According to harmonic transition-state theory on optB88-vdW//rev-vdW-DF2, the reaction SiH2I2* → SiHI2* + H* on Si-terminated CoSi2(111) precovered with 3.4 acac per nm² (1.49 nm² cell, acac: acetylacetonate) (remark: the same calculation in rev-vdW-DF2 missed its lab check on clean surfaces' barriers; the layer has a lower arrangement that the search missed; the surface itself rearranges; counts from the reactant's rearranged layer; the top may be too high, as its layer is in a higher form than the reactant's) has a log₁₀ of the reaction probability per gas-surface collision at 300 °C, without blocking by the layer of -7.5.
According to harmonic transition-state theory on RPBE//rev-vdW-DF2, the reaction H2O* → OH* + H* on Mo(321) precovered with 9.0 CO per nm² (1.11 nm² cell) (remark: the layer has a lower arrangement that the search missed; the layer rearranges into a higher form than its reference, and a lower one may exist; the search may have missed a lower arrangement of the layer; any barrier to entering the layer is left out) has a log₁₀ of the reaction probability per gas-surface collision at 300 °C, without blocking by the layer of -7.0.
At the harmonic transition-state theory on RPBE//rev-vdW-DF2 level, the formation of Zn(C2H5)* and C2H5* from Zn(C2H5)2* on the (0001) facet of Ru already carrying 4.9 C2H5* per nm² (1.02 nm² of surface per periodic cell) (remark: the layer has a lower arrangement that the search missed; the search may have missed a lower arrangement of the layer; no saddle, as the path falls straight to the products; may be too fast, as any rise to the separated fragments isn't counted) shows a log₁₀ of the reaction probability per gas-surface collision at 300 °C, without blocking by the layer of -15.1.
According to harmonic transition-state theory on optB88-vdW//rev-vdW-DF2, the reaction Co(acac)2* → Co(acac)* + acac* on Co/Si-terminated CoSi(100) precovered with 3.8 I per nm² (1.56 nm² cell, acac: acetylacetonate) (remark: the same calculation in rev-vdW-DF2 missed its lab check on clean surfaces' barriers; the surface itself rearranges; the search may have missed a lower arrangement of the layer; a lower path may have been missed; only an estimate, as no saddle converged; may be too fast, as any rise to the separated fragments isn't counted) has a log₁₀ of the reaction probability per gas-surface collision at 300 °C, without blocking by the layer of 0.0.
According to harmonic transition-state theory on r2SCAN+rVV10//rev-vdW-DF2, the decomposition of WCl6* to WCl5* + Cl* over silicon-terminated tetragonal WSi2(112) with preadsorbed tungsten (18.5 atoms/nm²) (1.24 nm² of surface per periodic cell) (remark: the same calculation in rev-vdW-DF2 missed its lab check on clean surfaces' barriers; the layer is metastable; only an estimate, as no saddle converged) has a log10 of the reactive sticking probability at 300 °C of 0.0.
According to harmonic transition-state theory on r2SCAN+rVV10//rev-vdW-DF2, the reaction SiH3N(CH3)2* → N(CH3)2* + SiH3* on Si-terminated PtSi(011) (axes b < a < c) precovered with 3.8 PF3 per nm² (1.58 nm² of surface per periodic cell) (remark: the same calculation in rev-vdW-DF2 missed its lab check on clean surfaces' barriers; the barrier may be far too high, as the path may not begin at the reactant's lowest pose; counts from the reactant's rearranged layer; the top may be too high, as its layer is in a higher form than the reactant's; any barrier to entering the layer is left out; may be too fast, as any rise to the separated fragments isn't counted) has a log₁₀ of the reaction probability per gas-surface collision at 300 °C, without blocking by the layer of -1.8.
According to harmonic transition-state theory on optB88-vdW//rev-vdW-DF2, the reaction Rh(C2H4)2(Cp)* → Rh(cyclo[CCHCHCHCH])(C2H4)2* + H* on Rh(211) precovered with 11.2 H per nm² (1.78 nm² of surface per periodic cell) (remark: the same calculation in rev-vdW-DF2 missed its lab check on clean surfaces' barriers; may be too fast, as any rise to the separated fragments isn't counted) has a log₁₀ of the reaction probability per gas-surface collision at 300 °C, without blocking by the layer of 0.0.
According to harmonic transition-state theory on r2SCAN+rVV10//rev-vdW-DF2, (CH3)2NNH2* → N(CH3)2* + NH2* on CO/Ir(111) (CO precoverage = 7.8 nm⁻²) (1.03 nm² of surface per periodic cell) (remark: the same calculation in rev-vdW-DF2 missed its lab check on clean surfaces' barriers; the layer rearranges into a higher form than its reference, and a lower one may exist; any barrier to entering the layer is left out; may be too fast, as any rise to the separated fragments isn't counted) has a log₁₀ of the reaction probability per gas-surface collision at 300 °C, without blocking by the layer of 0.0.
According to harmonic transition-state theory on optB88-vdW//rev-vdW-DF2, the reaction Si2H6* → SiH3SiH2* + H* on Si-terminated NiSi2(111) precovered with 5.2 CH2CHCH2 per nm² (1.15 nm² of surface per periodic cell) (remark: the same calculation in rev-vdW-DF2 missed its lab check on clean surfaces' barriers; the layer has a lower arrangement that the search missed; the surface itself rearranges; counts from the reactant's rearranged layer; the search may have missed a lower arrangement of the layer) has a log₁₀ of the reaction probability per gas-surface collision at 300 °C, without blocking by the layer of -12.0.
According to harmonic transition-state theory on optB88-vdW//rev-vdW-DF2, the reaction AlCl3* → AlCl2* + Cl* on Al-terminated θ-CuAl2(001) precovered with 2.2 dmap per nm² (1.83 nm² cell, dmap: 1-dimethylamino-2-propoxide) (remark: the same calculation in rev-vdW-DF2 missed its lab check on clean surfaces' barriers; the layer rearranges into a higher form than its reference, and a lower one may exist; may be too fast, as any rise to the separated fragments isn't counted) has a log₁₀ of the reaction probability per gas-surface collision at 300 °C, without blocking by the layer of 0.0.
At the harmonic transition-state theory on RPBE//rev-vdW-DF2 level, the elementary step TiF4* → TiF3* + F* on the F-precovered (15.0 per nm²) Al-terminated Al3Ti(110) surface (1.4 nm² of surface per periodic cell) (remark: the layer has a lower arrangement that the search missed; the surface itself rearranges; the layer rearranges into a higher form than its reference, and a lower one may exist; may include a further rebuilding of the surface; a lower path, on which other bonds change too, may exist; only an estimate, as no saddle converged; may be too fast, as any rise to the separated fragments isn't counted) shows a log₁₀ of the reaction probability per gas-surface collision at 300 °C, without blocking by the layer of -34.9.
According to harmonic transition-state theory on optB88-vdW//rev-vdW-DF2, the reaction Mo((CH3)3CN)2(N(CH3)2)2* → Mo((CH3)3CN)2(CH3NCH2)(N(CH3)2)* + H* on Si-terminated tetragonal MoSi2(112) precovered with 3.6 I per nm² (1.65 nm² of surface per periodic cell) (remark: the same calculation in rev-vdW-DF2 missed its lab check on clean surfaces' barriers; any barrier to entering the layer is left out; may be too fast, as any rise to the separated fragments isn't counted) has a log₁₀ of the reaction probability per gas-surface collision at 300 °C, without blocking by the layer of -1.2.